Formula & Space group & Case & Functional & Remark & Result \\
\hline
wurtzite GaN & P63mc & B on Ga's site next to a vacancy of Ga, net spin 1 μB at charge +2 and 0 μB at charge +1, in a metastable form at charge +1 & HSE06 & the same atoms are lower as another defect; the spin is unsure; may be a broken-symmetry spin state & transition level above valence band (+2/+1) 0.56 eV; transition level below conduction band (+2/+1) 2.65 eV \\
CH$_3$F on Co/Si-terminated CoSi(100) & - & - & RPBE//rev-vdW-DF2 & the same calculation in rev-vdW-DF2 missed its lab check & adsorption energy (negative if bound) 0.06 eV; formation energy (against CH4(g), HF(g) and H2(g)) 1.27 eV \\
antiferrodistortive strontium titanate & - & F atom occupying an O lattice site (F$_{\mathrm{O}}$), charge +1, on the O site with 2 Ti at 1.96 Å and 4 Sr at 2.67 to 2.85 Å & r²SCAN & such values missed their lab check & initial-state O 1s binding-energy shift from the perfect crystal (mean over 8 atoms 2.7 Å from the defect's centre) 0.04 eV; initial-state O 1s binding-energy shift from the perfect crystal (one atom 3.7 Å from the defect's centre) 0.08 eV; initial-state O 1s binding-energy shift from the perfect crystal (mean over 2 atoms 3.9 Å from the defect's centre) 0.43 eV; initial-state O 1s binding-energy shift from the perfect crystal (one atom 5.5 Å from the defect's centre) 0.15 eV \\
gas-phase dissociation WCpH⁻ → WH + Cp⁻ & - & - & ωB97M-V//ωB97X-D3(BJ) & not checked against measurements & dissociation energy at 0 K 3.12 eV \\
low-density amorphous InGaZnO$_4$ (5.24 g/cm³) & - & Ga atom (neighbours O at 1.80, 1.86 and 1.88 Å; H at 1.64 Å; nearest metal Zn at 2.98 Å; 1.64 Å from the defect) at an O vacancy holding two H (charge +2; as one H on metal and a hydroxyl; the missing O was bonded to 2 Ga and 1 Zn; nearest metals Ga at 1.7 Å, Ga at 1.9 Å, In at 4.0 Å, Ga at 4.0 Å and Zn at 4.2 Å) & LAK on r²SCAN geometries & such values missed their lab check; a learned potential made the glass; the sign means little, as η is near 1 & quadrupole coupling C_Q of ⁷¹Ga 13.4 MHz; field-gradient asymmetry η 0.92 \\
β-Si3N4 & P63/m & Ti on Si's site next to interstitial H, charge -1, Cs symmetry, atom: the defect's H, with 1 Ti, 2 Si and 3 N as neighbours & r²SCAN & - & on-site force constant (stiffest axis, with all other atoms held) 10.7 eV/Å²; on-site force constant (middle axis, with all other atoms held) 9.68 eV/Å²; on-site force constant (softest axis, with all other atoms held) 6.77 eV/Å²; harmonic zero-point energy with H less that with D 84 meV \\
gas-phase reaction TaCl3(NMe2)2 → TaCl2(NMe2)2 + Cl & - & - & ωB97M(2)//PBE0-D3(BJ) & - & bond dissociation enthalpy at 298 K 377.3 kJ/mol \\
amorphous SiO2 with 4.1 Si-CH3 per nm² & - & C atom (in a molecule with no bond to the surface; bonded to 2 H, C and Si) of intact adsorbed (3-aminopropyl)triethoxysilane, coverage 0.69 per nm² & PBEsol ΔSCF on r²SCAN+rVV10 geometries & its lab check passed, but had no case like this; one small patch, and a learned potential made the glass & core-level C 1s binding energy (from the vacuum level of the adsorbate-free surface, calibrated to one measured line) 288.87 eV \\
reaction [Ru(H$_2$O)$_6$]²⁺ + C$_2$H$_3$O$_2$⁻ ⇌ [Ru(C$_2$H$_3$O$_2$)(H$_2$O)$_5$]⁺ + H$_2$O in aqueous solution & - & ligand, in any protonation state: acetate & PBE0-D3(BJ)/SMD//B3LYP-D4 with no outer waters & the same calculation in ωB97M-V/SMD missed its lab check; the method's mean absolute error on like measurements is 8.8 log units & log10 of the binding constant at 25 °C 8.8 \\
a vacancy of Sn in free-standing monolayer SnS (puckered) & - & - & r²SCAN+rVV10 + spin-orbit coupling & one charge is never the lowest in HSE06 (negative U); such values missed their lab check & transition level above valence band (+1/0) -0.12 eV; transition level below conduction band (+1/0) 1.91 eV; transition level relative to the vacuum level (+1/0) -5.08 eV; transition level above valence band (0/-1) 0.83 eV; transition level below conduction band (0/-1) 0.95 eV; transition level relative to the vacuum level (0/-1) -4.13 eV \\
Al + Kr system (two neutral atoms in free space) & - & ΔE = E$_{pair}$ − ΣE_atom, lowest electronic state identified & scalar-relativistic Hartree-Fock & not checked against measurements & interaction energy (3 Å apart) 0.300 eV; interaction energy (3.25 Å apart) 0.161 eV \\
aqueous Si(OH)$_3$-SiH$_3$ + H2O reaction assisted by HF (Si–Si cleavage in a cluster model of silicon) & - & extra explicit waters: 3, etchant: 1 M, mechanism: associative & ωB97M-V/SMD//B3LYP-D4 & this method missed its lab check; the change with temperature is unreliable & Gibbs energy barrier at 80 °C (largest rise from the reactants or any minimum reached first) 116.6 kJ/mol; log10 of the Eyring rate per bond in s⁻¹ (80 °C, 1 mol/L of etchant) -4.4 \\
CH$_3$C(C)(CH$_3$)NH$_2$* → CH$_3$C(C)CH$_3$* + NH$_2$* on Ru(0001) & - & - & r²SCAN+rVV10//rev-vdW-DF2 & the same calculation in rev-vdW-DF2 missed its lab check & activation barrier from the adsorbed reactant 1.00 eV \\
zinc-blende boron phosphide & - & Sb atom occupying a B lattice site (Sb$_{\mathrm{B}}$), q = +1, 1 unpaired spin, defect density 1e20 cm⁻³, without phonon-carrier scattering & r²SCAN + T-matrix and Boltzmann transport & this method missed its lab check on dopants that give free carriers; leaves out scattering by the defect's spin or reorientation & lattice thermal conductivity at 200 K 179 W/(m K); lattice thermal conductivity at 400 K 108 W/(m K); lattice thermal conductivity at 600 K 83.1 W/(m K) \\
Ne + Co system (two neutral atoms in free space) & - & minimum-energy electronic state among those found & scalar-relativistic r²SCAN & - & highest occupied orbital energy (0.15 Å apart) -7.32 eV; highest occupied orbital energy (0.2 Å apart) -7.32 eV; highest occupied orbital energy (0.25 Å apart) -6.69 eV; highest occupied orbital energy (0.3 Å apart) -5.90 eV; highest occupied orbital energy (0.35 Å apart) -5.61 eV; highest occupied orbital energy (0.4 Å apart) -5.85 eV \\
CoSi2 & Fm-3m & fluorite-type structure, in hydrostatic tension & RPBE & - & hydrostatic tensile stress (at 12% mean linear strain) 24.3 GPa; hydrostatic tensile stress (at 14% mean linear strain) 24.7 GPa; hydrostatic tensile stress (at 16% mean linear strain) 24.5 GPa; hydrostatic tensile stress (at 18% mean linear strain) 24.1 GPa \\